(101̄1) Ni₂Se₃ surface (space group R3̄c), t_film = 7.5 Å
functional: AM05
remark: doubtful: it includes the strain energy of another functional's geometry
specific surface energy: 0.8 J/m²

(100) Zn₃Ni₄Ge surface (space group I4/mmm), t_film = 5.7 Å
functional: HISS
remark: doubtful: it includes the strain energy of another functional's geometry
specific surface energy: 1.5 J/m²

In₃Ir₂, (0001)-oriented film, approximately 11 Å thick, with Ga on the outermost In sites
functional: PBEsol
WF: 4.9 eV

MoTaN (space group R3m)
functional: PBEsol
computed energy band gap: 0.0 eV